r2SCAN predicts that vanadium (V, which isn't a vacancy) on Si's site next to a vacancy of C in 4H-SiC (P63mc) (on the hexagonal site of C and the quasi-cubic site of Si, net spin 0 μB at charge -1 and 1 μB at charge -2, in a metastable form at charge -1) (remark: may be a broken-symmetry spin state; this method missed its lab check) has a double acceptor level (-/2-) above Ev of 1.93 eV and a double acceptor level (-/2-) below Ec of 0.68 eV. HSE06 predicts that potassium on the aluminum site (K_Al) in CuAu-I AlGaAs₂ (ordered phase of the alloy) (remark: a charge may not be stable) has an acceptor level (0/-) above Ev of 0.64 eV and an acceptor level (0/-) below Ec of 1.21 eV. DD-RSH-CAM predicts that phosphorus on the oxygen site (P_O) in ZrHfO₄ (Cmmm, #65) (occupying the 4g lattice site, which has 1 hafnium and 2 zirconium nearest neighbours at 2.10 Å on average) (remark: an unsure finite-size correction; this method missed its lab check) has a transition level (7+/5+) above Ev of 3.16 eV and a transition level (7+/5+) below Ec of 3.36 eV. r²SCAN with HSE06 band edges gives potassium on the aluminum site (K_Al) in Al₃YN₄ (Cm, #8) (chemically ordered alloy, 2a site, 4 N neighbors, mean bond length 1.95 Å) (remark: an unsure finite-size correction; the host's gap may be too narrow) a transition level (4+/3+) above Ev of 1.10 eV and a transition level (4+/3+) below Ec of 2.61 eV. DD-r²SCAN predicts that copper on the titanium site (Cu_Ti) in anatase TiO₂ (total magnetic moment 5 μB for q = +2 and 4 μB for q = +1) (remark: the same atoms are lower as another defect; the host itself traps this carrier about as well) has a double donor level (2+/+) above Ev of 0.89 eV and a double donor level (2+/+) below Ec of 3.08 eV. DD-RSH-CAM predicts that Na on Mg's site in MgZnSe2 (P-4m2) (an ordered alloy) (remark: this method missed its lab check) has a transition level (+/-) above Ev of 0.84 eV and a transition level (+/-) below Ec of 2.91 eV. HSE06 gives chromium at an interstitial site (Crᵢ) in wurtzite BeO (remark: a lower state may be missing; less sure for a partly filled d or f shell; the host's gap may be too narrow; the guest may have taken a host atom's site; this method missed its lab check) a transition level (+/-) above Ev of 6.88 eV, a transition level (+/-) below Ec of 2.69 eV, a double acceptor level (-/2-) above Ev of 8.08 eV, a double acceptor level (-/2-) below Ec of 1.48 eV, a triple acceptor level (2-/3-) above Ev of 8.88 eV and a triple acceptor level (2-/3-) below Ec of 0.69 eV. r2SCAN gives S on Si's site next to S on Si's site in diamond cubic Si (Fd-3m) (net spin 0 μB at charge +2 and 1 μB at charge +1) (remark: depends on the cell's size; this method missed its lab check) a double donor level (2+/+) above Ev of 0.44 eV and a double donor level (2+/+) below Ec of 0.34 eV. G₀W₀@r²SCAN + r²SCAN+rVV10 relaxation energies gives interstitial Ti in orthorhombic Sb2Se3 (Pnma) (remark: a lower state may be missing; less sure for a partly filled d or f shell; a charge may not be stable; not converged with the cell's size; not checked against measurements) a transition level (4+/3+) above Ev of 0.88 eV and a double acceptor level (-/2-) above Ev of 1.32 eV. r²SCAN with HSE06 band edges predicts that palladium on the indium site (Pd_In) in Al₇InN₈ (Cm, #8) (ordered phase of the alloy) (remark: less sure for a partly filled d or f shell; the host's gap may be too narrow) has a double acceptor level (-/2-) above Ev of 3.62 eV and a double acceptor level (-/2-) below Ec of 0.91 eV. DD-RSH-CAM gives gadolinium on the carbon site (Gd_C) in Si₂CN₄ (Aea2, #41) (remark: this method missed its lab check; 4f levels left out) a transition level (3+/+) above Ev of 2.31 eV, a transition level (3+/+) below Ec of 5.15 eV, a donor level (+/0) above Ev of 2.99 eV, a donor level (+/0) below Ec of 4.46 eV, an acceptor level (0/-) above Ev of 3.71 eV and an acceptor level (0/-) below Ec of 3.75 eV. HISS predicts that technetium on the zirconium site (Tc_Zr) in monoclinic ZrO₂ (P2₁/c, #14) (total magnetic moment 1 μB for q = -4 and 0 μB for q = -5) (remark: one charge is never the lowest (negative U); this method missed its lab check) has a transition level (4-/5-) above Ev of 5.69 eV and a transition level (4-/5-) below Ec of 0.45 eV. r2SCAN gives Mg on Hf's site next to Sn on Hf's site in monoclinic HfO2 (P21/c) (in its lowest form at each charge) (remark: the pair may not be bound; its two charges lie on unlike sites or axes; not checked against measurements) a transition level (2-/4-) above Ev of 4.09 eV, a pressure coefficient of the (-2/-4) transition level relative to the valence band maximum of 53 meV/GPa and a pressure coefficient of the (-2/-4) transition level relative to the conduction band, as depth below the CBM of -48 meV/GPa. HISS predicts that lanthanum on the zirconium site (La_Zr) in zircon (ZrSiO₄) (total magnetic moment 1 μB for q = 0 and 0 μB for q = -1) (remark: this method missed its lab check) has an acceptor level (0/-) above Ev of 0.92 eV and an acceptor level (0/-) below Ec of 6.50 eV. dielectric-dependent range-separated hybrid r²SCAN predicts that P on Te's site in free-standing monolayer 2H-WTe2 (remark: a charge is only barely stable; such values missed their lab check) has a donor level (+/0) above Ev of 0.11 eV, a donor level (+/0) below Ec of 1.79 eV and a defect level ε(+1/0) with respect to the vacuum level of -5.09 eV. r²SCAN+rVV10 + spin-orbit coupling gives C on Se's site beside a vacancy of Se in the same plane in free-standing monolayer 2H-MoSe2 (remark: such values missed their lab check) a donor level (+/0) above Ev of -0.30 eV, a donor level (+/0) below Ec of 1.76 eV, a defect level ε(+1/0) with respect to the vacuum level of -5.78 eV, an acceptor level (0/-) above Ev of 0.90 eV, an acceptor level (0/-) below Ec of 0.57 eV and a defect level ε(0/-1) with respect to the vacuum level of -4.58 eV. HSE06 gives substitutional Mn on the Pt site in freestanding 1T-PtSe₂ monolayer (remark: depends on the cell's size; such values missed their lab check) a donor level (+/0) above Ev of -0.19 eV, a donor level (+/0) below Ec of 2.17 eV and a defect level ε(+1/0) with respect to the vacuum level of -6.33 eV. r2SCAN gives Pd on Ge's site in diamond-cubic Ge (Fd-3m) (net spin 1 μB at charge +1 and 0 μB at charge 0) (remark: the spin is unsure; one charge would lose its carrier to a band; this method missed its lab check) a donor level (+/0) above Ev of -0.02 eV and a donor level (+/0) below Ec of 0.46 eV. HSE06 predicts that Ge on Al's site next to a vacancy of N in wurtzite AlN (P63mc) (net spin 1 μB at charge +1 and 0 μB at charge 0) has a donor level (+/0) above Ev of 3.39 eV and a donor level (+/0) below Ec of 2.21 eV. HSE06 gives zirconium on the gallium site (Zr_Ga) in AlGa₇As₈ (F-43m, #216) (ordered alloy, 24g site, 4 As neighbours at a mean 2.46 Å) (remark: spin-orbit coupling matters here, and is left out; less sure for a partly filled d or f shell; this method missed its lab check) a donor level (+/0) above Ev of 1.08 eV and a donor level (+/0) below Ec of 0.40 eV. HSE06 gives free-standing 1T-SnS₂ monolayer with Zn replacing Sn beside a V_S (remark: the same atoms are lower as another defect; an unsure charge correction; such values missed their lab check) a transition level (2+/0) above Ev of 0.61 eV, a transition level (2+/0) below Ec of 1.92 eV and a defect level ε(+2/0) with respect to the vacuum level of -6.84 eV. r²SCAN+rVV10 with HSE06 band edges predicts that chromium on the gallium site (Cr_Ga) in AlGaSb₂ (P-4m2, #115) (ordered phase of the alloy) (remark: spin-orbit coupling matters here, and is left out; less sure for a partly filled d or f shell; a charge may not be stable; this method missed its lab check) has a double acceptor level (-/2-) above Ev of 1.09 eV and a double acceptor level (-/2-) below Ec of 0.00 eV. HSE06 gives interstitial B in C (Fd-3m) (net spin 0 μB at charge +1 and 1 μB at charge 0, in a metastable form at charge +1) a donor level (+/0) above Ev of 1.17 eV and a donor level (+/0) below Ec of 4.13 eV. HSE06 predicts that the titanium-silicon pair (Ti_Hf–Si_Hf) in HfSiO₄ (I4₁/amd, #141) (minimum-energy configuration at every charge state) (remark: not checked against measurements) has a donor level (+/0) above Ev of 0.82 eV, a pressure coefficient of the (+1/0) transition level relative to the valence band maximum of 10 meV/GPa and a pressure coefficient of the (+1/0) transition level relative to the conduction band, as depth below the CBM of 15 meV/GPa.